| formula | system | functional | remark | result |
|---|---|---|---|---|
| polar orthorhombic (Pca21) Hf0.5Zr0.5O2 with Al on 6.25% of the cation sites, Gd on 6.25% of the cation sites and compensating vacancies on 3.12% of the O sites | stress-free, one quasi-random Hf14Zr14Al2Gd2O62 cell, single domain, axis 1 the long one and 3 along the polarization as counted from fluorite | r2SCAN+rVV10 | functionals disagree widely | clamped-ion term e33^(0) 0.55 C m⁻²; internal-strain term of e33 -2.87 C m⁻² |
| polar orthorhombic (Pca21) ZrO2 with Y on 6.25% of the cation sites and compensating vacancies on 1.56% of the O sites | (111) film at -3% biaxial strain, one quasi-random Zr30Y2O63 cell, single domain, axis 1 the long one and 3 along the polarization as counted from fluorite | r2SCAN+rVV10 | - | clamped-ion term e33^(0) 0.62 C m⁻²; internal-strain term of e33 -3.50 C m⁻²; clamped-ion C33 454 GPa |
| wurtzite AlN co-doped with Zn (16.7% of cation sites) and Zr (16.7% of cation sites) | (0001) thin film under +2% biaxial strain, one quasirandom Al₃₂Zn₈Zr₈N₄₈ supercell, monodomain state | r2SCAN+rVV10 | - | clamped-ion term e33^(0) -0.49 C m⁻²; internal-strain term of e33 3.14 C m⁻²; clamped-ion C33 379 GPa |
| wurtzite-type AlN substituted with zinc on 18.8% of the cation sites and compensating nitrogen vacancies on 6.25% of the nitrogen sites | zero external stress, random alloy modelled by one Al₃₉Zn₉N₄₅ SQS, no domain walls | r2SCAN+rVV10 | - | clamped-ion term e33^(0) -0.38 C m⁻²; internal-strain term of e33 1.79 C m⁻²; clamped-ion C33 412 GPa |
| polar orthorhombic (Pca21) ZrO2 with Y on 6.25% of the cation sites and Ta on 6.25% of the cation sites | (001) film at 0% biaxial strain, one quasi-random Zr28Y2Ta2O64 cell, single domain, axis 1 the long one and 3 along the polarization as counted from fluorite | r2SCAN+rVV10 | - | clamped-ion term e33^(0) 0.65 C m⁻²; internal-strain term of e33 -2.35 C m⁻²; clamped-ion C33 423 GPa |
| wurtzite Al0.75Sc0.25N with Si on 6.25% of the cation sites and compensating vacancies on 2.08% of the cation sites | (0001) film at +3% biaxial strain, one quasi-random Al32Sc12Si3N48 cell, single domain | r2SCAN+rVV10 | functionals disagree widely | clamped-ion term e33^(0) -0.29 C m⁻²; internal-strain term of e33 3.63 C m⁻² |
| gadolinium-doped HfO₂ in the polar Pca2_1 phase, Gd on 12.5% of cation sites with compensating V_O on 3.12% of O sites | single-domain (111) epitaxial film at +2% in-plane biaxial strain, single Hf₂₈Gd₄O₆₂ SQS, 1 ∥ long axis, 3 ∥ polarization defined relative to the fluorite phase | r2SCAN+rVV10 | functionals disagree widely | clamped-ion term e33^(0) 0.47 C m⁻²; internal-strain term of e33 -1.40 C m⁻² |
| polar orthorhombic (Pca21) ZrO2 | (011) film at -2% biaxial strain, single domain, axis 1 the long one and 3 along the polarization as counted from fluorite | r2SCAN+rVV10 | - | clamped-ion term e33^(0) 0.68 C m⁻²; internal-strain term of e33 -2.53 C m⁻²; clamped-ion C33 444 GPa |